First-principles data

MgPt4AgSb in P4/mmm by PET-OMat-S (machine-learned potential) → volume per atom 17.7 A^3/atom